Calculated properties

Crystal  Symmetry  Theory  Result
orthorhombic BiO₂  Pmc2₁  r²SCAN  average volume of bismuth atoms by Bader partitioning 17.2 Å^3; average volume of oxygen atoms by Bader partitioning 16.0 Å^3
orthorhombic InAu₃La₄  Pmm2  r²SCAN  number of electrons in occupied 5s states per In atom 1.2; occupied In 5s band center relative to the Fermi level -5.41 eV; number of electrons in occupied 5p states per In atom 2.2; occupied In 5p band center relative to the Fermi level -1.49 eV
tetragonal Ru₄Nb₃Ti  P4/mmm  r²SCAN  density of states at the Fermi energy 0.66 per eV per atom
CsMnInBr4  P21/m  r2SCAN+U+rVV10  magnitude of CQ(Mn) 13.6 MHz; maximum manganese nuclear quadrupole resonance (NQR) frequency 3.75 MHz; Vzz(In) -3.75 ×10²¹ V/m²; ηQ(In) 0.92; magnitude of CQ(In) 70.0 MHz; maximum indium nuclear quadrupole resonance (NQR) frequency 10.8 MHz
orthorhombic Zn₃PtMg  Cmcm  r²SCAN  Vzz(Mg) -2.09 ×10²¹ V/m²; ηQ(Mg) 0.46; magnitude of CQ(Mg) 10.1 MHz; maximum magnesium nuclear quadrupole resonance (NQR) frequency 2.91 MHz
tetragonal FeMn  P4/mmm  r²SCAN  density of states at the Fermi energy 0.42 per eV per atom
monoclinic MgNaCsO₂  C2/c  r²SCAN  electron effective mass at 5° from the normal to the bc plane 0.32 m_e; electron mass 5° off the c-axis 0.35 m_e; effective electron mass in the b direction 0.41 m_e
Ta2MoSe2S4  P3m1  r2SCAN+rVV10  magnetization 0.083 T; electron spin polarisation at εF -47 %
orthorhombic Mg₅La₃  Cmmm  r²SCAN  plasma frequency 2.50 eV; RMS Fermi velocity 2.95 ×10⁵ m/s; bulk resistivity × electron mean free path 25.0 ×10⁻¹⁶ Ω m²; min. plasma freq. 2.05 eV; ωp,max 3.10 eV; figure of merit ρλ along the optimal transport axis 17.1 ×10⁻¹⁶ Ω m²
orthorhombic MgN₂O₆  Pca2₁  r2SCAN with spin–orbit coupling  spin-splitting energy ΔE (VB) 0.00 meV; spin-orbit-induced spin splitting in the conduction band 0.00 meV
Zr4NiCu  Cmmm  r²SCAN  net magnetization 0.00 μB per atom
monoclinic Cr₂N  P2/c  r²SCAN  average volume of chromium atoms by Bader partitioning 11.3 Å^3; average volume of nitrogen atoms by Bader partitioning 9.6 Å^3
orthorhombic Al₆Mn₆Y  Imm2  r²SCAN  elastic modulus c44 76.8 GPa; elastic modulus c55 73.8 GPa; elastic modulus c66 71.2 GPa
Ca2NiPt2  Immm  r²SCAN  calculated band gap 0.00 eV
monoclinic Nb₄NiC₂S₄  P2/m  r²SCAN  bulk modulus K 136 GPa
PdVS2  R-3m  r²SCAN  optical reflectivity R at 450 nm 38 %; optical reflectivity R at 550 nm 45 %; optical reflectivity R at 633 nm 49 %; optical reflectivity R at 650 nm 49 %